At the r²SCAN level, B on Al's site next to Sc on Al's site in wurtzite AlN (space group P63mc) (charge 0, C1 symmetry, atom: the defect's B, with 4 N as neighbours) shows a single-atom spring constant k_max along the stiffest direction with all other atoms clamped of 17.9 eV/Å², an on-site force constant along the intermediate principal axis (all other atoms fixed) of 15.2 eV/Å² and an on-site force constant along the softest direction (all other atoms fixed) of 13.1 eV/Å².
At the rev-vdW-DF2 with HSE06 band edges level, a K-for-Ga substitution (K_Ga) in ordered Ga0.875Al0.125As (space group F-43m, No. 216) (an ordered alloy, on the 24g site with 4 As neighbours at a mean 2.46 Å, with the pure elements as reservoirs) (remark: not converged with the cell's size; not checked against measurements) shows a formation energy for EF in the middle of the band gap of 2.90 eV and an equilibrium charge state for a mid-gap Fermi level of -1 e.
At the binary-encounter-Bethe (BEB) theory on G0W0 levels//ωB97X-D3(BJ) level, gaseous [NbF5]2 (name: niobium pentafluoride dimer) (remark: not checked against measurements) shows a Maxwellian EII rate coefficient at kT_e = 2 eV of 3.3e-17 m³/s, a Maxwellian EII rate coefficient at kT_e = 3 eV of 6.6e-16 m³/s, a Maxwellian EII rate coefficient at kT_e = 5 eV of 8.5e-15 m³/s and a Maxwellian EII rate coefficient at kT_e = 10 eV of 7.2e-14 m³/s.
According to r2SCAN+rVV10, an isolated Zr adatom at the A-type step (square microfacet) of Co(0001) (remark: this method missed its lab check on barriers) has a migration barrier on the upper terrace, by hopping of 0.145 eV, a hop barrier for an adatom attached at the step's foot, moving along the step of 0.074 eV, a barrier for adatom descent by rolling over the step edge, from the upper-edge site of 1.383 eV, an Ehrlich–Schwoebel barrier for hopping (step-descent saddle energy minus terrace saddle energy) of 1.237 eV, an Eex for descent of the step (from the upper edge) of 0.842 eV and an Ehrlich–Schwoebel barrier for exchange (step-descent saddle energy minus terrace saddle energy) of 0.697 eV.
According to r²SCAN, a defect pair of a P-for-Te substitution and the Zn vacancy (P_Te–V_Zn) in ZnTe (space group F-43m, No. 216) (in its lowest form at each charge) (remark: the pair may not be bound; not checked against measurements) has a trap level Et − Ev (-1/-2) of 0.23 eV, a pressure coefficient of ε(-1/-2) − EV of -84 meV/GPa and a pressure derivative of the (-1/-2) level depth below the conduction-band minimum of 185 meV/GPa.
According to HSE, a defect pair of a Ga-for-In substitution and a N-for-O substitution (Ga_In–N_O) in bixbyite In2O3 (space group Ia-3, No. 206) (charge +3, spin 1, on the In site with 6 O at a mean 2.19 Å, about C1 symmetry) (remark: the ground state is unsure) has a summed spin population Σρ(Ga) of 0.04 electrons, a summed spin population Σρ(In) of 0.03 electrons, a summed spin population Σρ(N) of 1.16 electrons and a summed spin population Σρ(O) of 0.76 electrons.
At the r2SCAN on HSE06 geometries level, a defect pair of a C substitutional and a N substitutional (C_Ge–N_Ge) in Ge-I (at the measured lattice, charge 0, spin 1/2, about C3v symmetry, nucleus: Ge with 4 Ge at 2.44 to 2.45 Å, 6.4 Å from the atom with the most spin, mean of 3 alike) (remark: the isotropic part lacks core polarization) shows a ⁷³Ge isotropic HF parameter a of -2.17 MHz and a b(⁷³Ge) (hyperfine tensor with A∥ = a + 2b) of -0.55 MHz.
According to one-shot HSE06 on r2SCAN+rVV10 orbitals and geometries, zb-ZnO (F-43m) (110) free-standing film of 10 cation layers (indexed on a 4.5 × 4.5 × 4.5 Å cell, 2×2 cell, with 3 H2O taken up on each face per 58 Å² cell) (remark: not checked against measurements; sensitive to the arrangement of H; the k-mesh can miss a band edge) has an average ionization potential of the two surfaces of 5.88 eV, a mean electron affinity of the two faces of 3.12 eV and a computed band gap (counting any surface states) of 2.76 eV.
At the HSE level, a defect pair of a F-for-O substitution and a Nb-for-Hf substitution (F_O–Nb_Hf) in monoclinic HfO2 (space group P21/c, No. 14) (in its lowest form at each charge) (remark: the supercell may bias an open shell's anisotropy; not checked against measurements) shows a slope of the defect formation energy versus biaxial strain in the (001) plane (tensile positive) for charge state 0 of -11 meV/% and a formation energy change per unit tensile strain under [100] uniaxial stress, defect charge 0 of -22 meV/%.
At the r²SCAN level, O-deficient site (V_O) with added H close to the a-HfO2/a-Al2O3 interface (1.9 Å into the amorphous HfO2 from interface 1) (remark: one site in one model; the defect moves or rebonds away from this site; a lower structure may be missing; not checked against measurements) shows a binding energy of H relative to interstitial H at 5.8 Å into the amorphous HfO2, positive for bound, EF at the a-HfO2 midgap of -1.34 eV.
According to G0W0@ωB97X-D3(BJ)//ωB97X-D3(BJ), gaseous AlH3(thf) (name: trihydrido(tetrahydrofuran)aluminium) (remark: not checked against measurements) has an EB of occupied level 14 (numbered from the HOMO, degenerate levels grouped) of 24.9 eV, an EB of occupied level 15 (numbered from the HOMO, degenerate levels grouped) of 26.0 eV and an EB of occupied level 16 (numbered from the HOMO, degenerate levels grouped) of 33.6 eV.
At the HISS level, an O dangling bond (backed by two Hf) near the interface of amorphous HfO2 on monolayer WS2 (1.2 Å into the amorphous HfO2 from interface 2) (remark: one site in one model; a metastable level in HSE06; the defect moves or rebonds away from this site; the same calculation in HSE06 missed its lab check) shows a Fermi level at the +1/0 charge-state crossover, relative to the monolayer WS2 VBM of 0.58 eV.
At the r²SCAN level, In2O3 (Ia-3) doped with iodine to 4.8×10²⁰ cm⁻³ (1.04% of the oxygen sites) (periodic array of neutral dopants, at the undoped r2SCAN lattice, no spin-orbit coupling) (remark: not checked against measurements) shows a shift of the valence band maximum on doping, referenced to the host atomic cores of -0.018 eV, an unfolded spectral weight of the valence band maximum of 94 %, an I contribution to the valence band maximum of 1.9 %, a host-core-aligned shift of the conduction band minimum (CBM) with doping of 0.008 eV, a conduction-band-edge spectral weight after doping of 98 % and a fraction of the conduction band edge state on iodine of 0.7 %.
At the HISS level, the S vacancy (V_S) in zincblende ZnS (net spin 0 μB at charge +2 and 1 μB at charge +1) (remark: one charge is never the lowest (negative U); such values missed their lab check) shows a Franck–Condon shift dFC in charge state +2, from the geometry of charge state +1 of 1.09 eV, a S (q = +2, from the q = +1 geometry) of 80, an effective vibrational quantum ħΩ at charge +2 along the generalized coordinate Q between charge states +2 and +1 of 13 meV, a Franck–Condon shift dFC in charge state +1, from the geometry of charge state +2 of 0.92 eV, a S (q = +1, from the q = +2 geometry) of 66 and an effective vibrational quantum ħΩ at charge +1 along the generalized coordinate Q between charge states +2 and +1 of 13 meV.
According to r²SCAN, an O atom (bonded to 2 In and 2 Zn; 3.12 Å from the defect) at an O vacancy holding one H (charge -1; as H on metal; the missing O was bonded to 3 In; nearest metals In at 1.8 Å, In at 2.0 Å, In at 3.0 Å, In at 3.5 Å and Zn at 3.5 Å) in amorphous InZnO_x (In/Zn = 2/1) (remark: such values missed their lab check; a learned potential made the glass; it may ionize in a larger cell; metals trap two of the electrons, and in HSE06 such forms are almost never as stable as charge +1; includes a lasting rearrangement of the glass) has a C_Q(¹⁷O) of 2.16 MHz and a ηQ of 0.51.
According to r²SCAN, an O atom (bonded to 2 In, 1 Ga and 1 Zn; 3.03 Å from the defect) at interstitial H (charge -1; as a hydroxyl; nearest metals Ga at 2.5 Å, Ga at 2.5 Å, Ga at 2.8 Å, In at 2.8 Å and In at 3.0 Å) in a-InGaZnO (In:Ga:Zn = 1:2:1) (remark: such values missed their lab check; a learned potential made the glass; it may ionize in a larger cell; metals trap two of the electrons, and in HSE06 such forms are almost never as stable as charge +1; includes a lasting rearrangement of the glass) has a C_Q(¹⁷O) of -1.79 MHz and a ηQ of 0.66.
According to r2SCAN ΔSCF on HSE06 geometries, a Zn atom (bonded to 4 O at 1.98 to 2.17 Å and 1 F at 2.19 Å; bonded to the added F; 7.0 Å into the amorphous InGaZnO4 from the other interface) at an O vacancy with added F (charge +1; 6.3 Å into the amorphous InGaZnO4 from the interface) in a stack of amorphous Al2O3/amorphous InGaZnO4 heterostructure (remark: atoms' shifts narrowly missed their lab check; one small model of the interface) has a Zn 2p binding energy shift relative to the average inside the defect-free amorphous InGaZnO4 of 0.85 eV.
According to r2SCAN+rVV10//rev-vdW-DF2, Si3H8(ads) on NbSi2(10-12) (Si-term., 7.8 CH3O/nm² preadsorbed) (1.53 nm² cell) (remark: the same calculation in rev-vdW-DF2 missed its lab check on clean surfaces; the surface itself rearranges; an adsorbed state may be short-lived; it may split as it lands; it binds differently on the clean surface) has a ΔΔE_ads vs. clean surface (positive = weaker binding) of 1.24 eV.
At the LAK ΔSCF on r2SCAN geometries level, an N atom (bonded to 6 Ti at 2.08 to 2.25 Å; 2.8 Å from the defect's centre; 4.4 Å into the electrode from the electrode's other outer plane) at an N vacancy (4.4 Å into the electrode from the electrode's outer plane) in a stack of monoclinic HfO2(010) between TiN(001) electrodes with 7.5 more O per nm² (remark: atoms' shifts narrowly missed their lab check; one small model of the interface) shows a N 1s BE (vs. EF, calibrated to one measured line) of 396.93 eV and a N 1s binding energy shift with respect to the average peak position within the electrode without the defect of -0.07 eV.
According to PBE0-D3(BJ) on r2SCAN+rVV10 geometries, the reaction Ge-Se + H2O → Ge-OH + H-Se of one molecule with one Ge-Se bond in amorphous GeSe (at one 2.4 Å bond picked for a low product, with the attacked Ge bonded to 4 Se, and the leaving Se to 2 Ge at an angle of 94° to the bond) (remark: barely checked against measurements; a learned potential made the glass; probably about 0.2 eV too low, to judge by coupled cluster on molecules; a higher saddle may lie on the way) has a barrier height ΔE‡ relative to the infinitely separated molecule and glass of 0.89 eV and an activation energy relative to the molecule's lowest-energy state next to the bond of 0.98 eV.
At the HSE level, a Pd-for-Hf substitution (Pd_Hf) in ordered Hf0.5Zr0.5O2 (space group P21, No. 4) (an ordered alloy) shows a lowest thermodynamically stable charge state of -4 e.
According to RPBE//rev-vdW-DF2, splitting of chemisorbed SiCl3I into adsorbed SiCl2I and a chlorine adatom on Si-terminated Mo5Si3(110) (remark: DFT didn't follow the whole path) has a saddle-point energy with respect to the gaseous reactant of 0.70 eV.
According to HSE06 on r2SCAN geometries, an O atom (bonded to 4 In; 2.87 Å from the defect) at an O vacancy (charge 0; the missing O was bonded to 3 In; nearest metals In at 1.5 Å, In at 1.9 Å, In at 2.7 Å, In at 2.8 Å and Zn at 2.9 Å) in amorphous InZnO_x (In/Zn = 5/1) (remark: such values missed their lab check; a learned potential made the glass) has a C_Q(¹⁷O) of 2.42 MHz.
At the r2SCAN ΔSCF on HSE06 geometries level, an Al atom (bonded to 3 N at 1.85 to 1.88 Å; 2.0 Å from the defect's centre; 3.4 Å into the Al0.25Ga0.75N from the interface at the Ga face (0001) of Al0.25Ga0.75N) at an N vacancy (charge +1; 4.0 Å into the Al0.25Ga0.75N from the interface at the Ga face (0001) of Al0.25Ga0.75N) in a stack of Al2O3 on (0001)-oriented Al0.25Ga0.75N (remark: atoms' shifts narrowly missed their lab check; one small model of the interface; the glass has partly ordered; the frozen core made Al's shifts 12% off in test molecules) shows a change in the same atom's Al 2p binding energy on introducing the defect of 0.67 eV.